HSE06 predicts that Ca2ScPd3 in P4/mmm has a calculated bandgap energy of 0.00 eV.